Calculated properties

r2SCAN predicts that AuC2Ta3 (#164) has a density of 15.53 g cm⁻³, an energy relative to competing phases of 9 meV per atom, a crystal binding energy relative to isolated atoms of 7.67 eV atom⁻¹ and a Fermi-level density of states of 0.26 per eV per atom.